First-principles data

H at an interstitial site in amorphous In-Ga-Zn oxide (In:Ga:Zn = 4:2:3 at. ratio), charge state -1, H forms a hydroxyl on an O with two Zn neighbours (2.01, 2.05 Å) and one In (2.25 Å), nearest other O 1.82 Å from H; DFT-r2SCAN (remark: a learned potential made the glass; this method's wavenumbers just missed their lab check); ν_O-H (harmonic): 3463 1/cm; O–H bond distance: 0.978 Å; q_Bader(H): 0.60 e
non-crystalline In–Ga–Zn oxide with [In]:[Ga]:[Zn] = 2:1:1, In atom (bonded to 5 O and 1 H; to 6 O without the defect; 2.03 Å from the defect) at an O vacancy holding one H (charge -1; as H on metal; the missing O was bonded to 1 In and 2 Ga; nearest metals Ga at 1.8 Å, In at 2.1 Å, Ga at 2.7 Å, In at 3.2 Å and Zn at 3.3 Å); HSE06 on r2SCAN geometries (remark: such values missed their lab check, which had only other elements; a learned potential made the glass; it may ionize in a larger cell; metals trap two of the electrons, and in HSE06 such forms are almost never as stable as charge +1; includes a lasting rearrangement of the glass); QCC C_Q for In-115: -300 MHz
bare (001) face of TiSi₂ in the C54 structure (Strukturbericht notation), bis(2,4-dimethylpentadienyl)ruthenium adsorbed, cell footprint 1.57 nm²; RPBE//r2SCAN+rVV10 (remark: not checked against measurements; crowded by its periodic images; includes a rearrangement of the surface; the adsorbed molecule has a nearly broken bond; the slab has a lower form); energy change on adsorption of the intact molecule (negative if bound): -0.92 eV
the gas-phase ion-pair formation e⁻ + BiH3 → BiH2⁺ + H⁻ + e⁻; ωB97M-V//ωB97X-D3(BJ) (remark: not checked against measurements); thermodynamic threshold energy at 0 K: 9.88 eV
rutile TiO₂ with 2 Ti replaced by Ga and 1 oxygen vacancy in a supercell of 8 formula units, lowest-energy configuration found, (110) film coherently strained to RuO₂, space group P1; DD-PBE0 on r2SCAN+rVV10 geometries (remark: not checked against measurements; for one orientation of the dopants); computed electronic band gap: 3.45 eV
monoclinic HfO2 in P21/c, La on Hf's site, net spin 2 μB at charge +1 and 1 μB at charge 0; HISS + one-dimensional multiphonon theory with HSE06 coupling (remark: the same atoms are lower as another defect; the host also self-traps holes; from an extrapolated curve; near or past the s-wave limit, so it only shows fast capture; such values missed their lab check badly, and real capture can be far faster); hole capture cross-section σ_p at 300 K via direct multiphonon emission, defect charge q = 0 before capture: 1.2e-14 cm²
amorphous InGaZnO₄ with a low mass density of 4.75 g cm⁻³, O atom (bonded to 1 In and 2 Zn; 3.10 Å from the defect) at an O vacancy holding one H (charge -1; as H on metal; the missing O was bonded to 2 In and 1 Zn; nearest metals In at 1.4 Å, In at 2.4 Å, Zn at 2.6 Å, Ga at 3.1 Å and In at 3.7 Å); LAK on r2SCAN geometries (remark: such values missed their lab check; a learned potential made the glass; metals trap two of the electrons, and in HSE06 such forms are almost never as stable as charge +1); ¹⁷O quadrupolar coupling constant C_Q: 4.43 MHz
isolated slab with 8 metal-atom layers built from bulk P42/nmc Hf₀.₅Zr₀.₅O₂ in the (110) orientation, indexed using lattice parameters 3.6, 3.6 and 5.2 Å, Hf planes alternating with Zr planes, 2 exchange(s) of type O → 2 F per 26 Å² on each of the two surfaces; r2SCAN+rVV10 (remark: not checked against measurements; it may have no barrier to the lower form; only metastable); cation sublattice layer spacing L1–L2 (L1 at the face with the higher vacuum level E_vac): 2.699 Å; cation sublattice layer spacing L2–L3 (L1 at the face with the higher vacuum level E_vac): 2.381 Å; cation sublattice layer spacing L3–L4 (L1 at the face with the higher vacuum level E_vac): 2.688 Å; cation sublattice layer spacing L4–L5 (L1 at the face with the higher vacuum level E_vac): 2.475 Å; cation sublattice layer spacing L5–L6 (L1 at the face with the higher vacuum level E_vac): 2.543 Å; cation sublattice layer spacing L6–L7 (L1 at the face with the higher vacuum level E_vac): 2.490 Å